Simulation summary

1. In3Ga2AlP6 (space group P3m1), +1.2% biaxial strain parallel to (0001): PET-MAD-S 1.6+D3(BJ) (machine-learned potential) strain energy per atom 3.063 meV/atom, average in-plane normal stress (+ tensile, − compressive) 1.801 GPa
2. wurtzite BeO (space group P6_3mc), -0.5% biaxial strain parallel to (0001): DFT-LDA strain energy per atom 0.592 meV/atom, average in-plane normal stress (+ tensile, − compressive) -2.884 GPa
3. Co11Pd3 (space group P3m1), -1.2% biaxial strain parallel to (0001): EAM (force field) strain energy per atom 3.524 meV/atom, average in-plane normal stress (+ tensile, − compressive) -4.029 GPa
4. WS2 (space group P63/mmc), +4.5% uniaxial strain along [1-100]: LDA+SOC strain energy per atom 24.49 meV/atom, longitudinal stress in uniaxial tension (+) or compression (−) 9.833 GPa
5. Ga3PAs2 (space group Cm), ε = +2.4% along [001], all other strain components zero: GFN1-xTB (tight binding) strain energy per atom 4.107 meV/atom, longitudinal stress in uniaxial tension (+) or compression (−) 2.304 GPa
6. IrWO5 (space group Amm2), +2% uniaxial strain along [010], other dimensions held: PET-MAD-S 1.6 (machine-learned potential) strain energy per atom 5.986 meV/atom, longitudinal stress in uniaxial tension (+) or compression (−) 7.158 GPa
7. BaSrZr2O6 (space group Amm2), (001) plane strained biaxially by +1%, remaining dimensions unchanged: DFT (PBEsol) strain energy per atom 3.049 meV/atom, average in-plane normal stress (+ tensile, − compressive) 3.646 GPa
8. CoNiSi4 (space group R-3m), uniaxially strained by +1.5% along [0001]: GFN1-xTB (tight binding) strain energy per atom 1.119 meV/atom, longitudinal stress in uniaxial tension (+) or compression (−) 1.618 GPa
9. W3MoSe4Te4 (space group Pmm2), uniaxially strained by -1% along [001]: PET-OMat-S+D3(BJ) (machine-learned potential) strain energy per atom 0.847 meV/atom, longitudinal stress in uniaxial tension (+) or compression (−) -1.271 GPa
10. Zn2SnGeO6 (space group R3), -2% biaxial strain parallel to (0001): rigid-ion Morse (force field) strain energy per atom 11.24 meV/atom, average in-plane normal stress (+ tensile, − compressive) -8.842 GPa
11. LaAlO3 (space group I4/mcm), +2% uniaxial strain along [001], other dimensions held: PET-MAD-S 1.6 (machine-learned potential) strain energy per atom 3.854 meV/atom, longitudinal stress in uniaxial tension (+) or compression (−) 5.585 GPa
12. h-BN (space group P63/mmc), +0.75% biaxial strain in the (0001) plane: DFT-LDA strain energy per atom 3.290 meV/atom, average in-plane normal stress (+ tensile, − compressive) 8.306 GPa
13. BiSbTe3 (space group R3m), uniaxially strained by -3% along [11-20]: PBE+D3(BJ) strain energy per atom 5.105 meV/atom, longitudinal stress in uniaxial tension (+) or compression (−) -1.609 GPa
14. gamma-Li3VO4, uniaxially strained by +3% along [001]: PET-OMAD-S+D3(BJ) (machine-learned potential) strain energy per atom 1.548 meV/atom, longitudinal stress in uniaxial tension (+) or compression (−) 1.661 GPa
15. In4Se3S, sheet, +2.4% biaxial strain in its plane: PET-OMat-S+D3(BJ) (machine-learned potential) strain energy per atom 8.103 meV/atom, mean normal membrane stress (tension positive) 1.491 N/m
16. Zn2ZrTiO6 (space group C2/m), +1% biaxial strain parallel to (001): DFT (PBE) strain energy per atom 1.729 meV/atom, average in-plane normal stress (+ tensile, − compressive) 2.145 GPa
17. wurtzite GaN, uniaxially strained by -2% along [0001]: DFT (PBEsol) strain energy per atom 5.000 meV/atom, longitudinal stress in uniaxial tension (+) or compression (−) -6.991 GPa
18. Si2GeO6 (space group C2), +1.5% biaxial strain parallel to (001): rigid-ion Morse (force field) strain energy per atom 1.346 meV/atom, average in-plane normal stress (+ tensile, − compressive) 1.051 GPa
19. YLuTa2O8 (space group C2), -1.2% biaxial strain parallel to (001): MACE-MPA-0 (machine-learned potential) strain energy per atom 2.677 meV/atom, average in-plane normal stress (+ tensile, − compressive) -2.961 GPa
20. stannite Cu2ZnGeSe4 (space group I-42m), +1.5% biaxial strain in the (001) plane: DFT (PBEsol) strain energy per atom 2.180 meV/atom, average in-plane normal stress (+ tensile, − compressive) 1.111 GPa
21. HfZrNbN3 (space group P-3m1), uniaxially strained by -2% along [11-20]: PET-OMAD-S (machine-learned potential) strain energy per atom 4.175 meV/atom, longitudinal stress in uniaxial tension (+) or compression (−) -6.028 GPa
22. ScGa3O6 (space group Cm), +1.6% biaxial strain in the (001) plane: DFT (PBEsol) strain energy per atom 3.133 meV/atom, average in-plane normal stress (+ tensile, − compressive) 2.941 GPa
23. Mo2Sn3S10 (space group C2/m), ε = +2.4% along [010], all other strain components zero: rev-vdW-DF2 strain energy per atom 4.697 meV/atom, longitudinal stress in uniaxial tension (+) or compression (−) 2.942 GPa
24. Ti4Co5Ni (space group P4/mmm), uniaxially strained by +0.8% along [100]: PET-OMat-S (machine-learned potential) strain energy per atom 0.221 meV/atom, longitudinal stress in uniaxial tension (+) or compression (−) 0.687 GPa
25. SnGeSi (space group Cm), +1.6% biaxial strain in the (100) plane: GFN1-xTB (tight binding) strain energy per atom 3.609 meV/atom, average in-plane normal stress (+ tensile, − compressive) 1.409 GPa
26. HfZr2TiO8 (space group C222), +2.4% biaxial strain parallel to (001): SevenNet-0 (machine-learned potential) strain energy per atom 8.718 meV/atom, average in-plane normal stress (+ tensile, − compressive) 4.200 GPa
27. IrCo2 (space group Immm), +4.5% biaxial strain in the (010) plane: PET-OMat-S (machine-learned potential) strain energy per atom 34.24 meV/atom, average in-plane normal stress (+ tensile, − compressive) 9.274 GPa
28. TiO2 (space group P3121), +3.6% biaxial strain in the (0001) plane: GFN1-xTB (tight binding) strain energy per atom 8.032 meV/atom, average in-plane normal stress (+ tensile, − compressive) 2.094 GPa
29. Cu2CdSn (space group P-6m2), -1.2% biaxial strain in the (11-20) plane: DFT (PBE) (remark: doubtful) strain energy per atom 1.226 meV/atom
30. Sn3S2Se (space group P-3m1), +5.4% shear, axes [0001] and [1-100]: MACE-MPA-0 (machine-learned potential) strain energy per atom 8.148 meV/atom, shear stress 1.884 GPa
31. GeBi4Te7 (space group P-3m1), +6.75% shear, axes [1-100] and [0001]: rev-vdW-DF2 strain energy per atom 15.71 meV/atom, shear stress 2.225 GPa
32. 3R-LaCuO2, (0001) plane strained biaxially by +1.5%, remaining dimensions unchanged: DFT (PBE) strain energy per atom 5.371 meV/atom, average in-plane normal stress (+ tensile, − compressive) 3.015 GPa